| Compound | System | Theory | Remark | 7th highest harmonic frequency from the guest-only partial Hessian [cm^-1] | 8th highest harmonic frequency from the guest-only partial Hessian [cm^-1] | 9th highest harmonic frequency from the guest-only partial Hessian [cm^-1] | 10th highest harmonic frequency from the guest-only partial Hessian [cm^-1] | 11th highest harmonic frequency from the guest-only partial Hessian [cm^-1] |
|---|---|---|---|---|---|---|---|---|
| glassy SiO_x at x = 1.75 (Si40O70 structural model) | one NH3 molecule, site of lowest insertion energy in one supercell, nearest atom of the unperturbed glass 2.69 Å from its center, tightest contact N–Si 2.46 Å, thermal motion neglected | r2SCAN+rVV10 | the glass is a bond-switching model | 520 | 500 | 190 | 180 | 140 |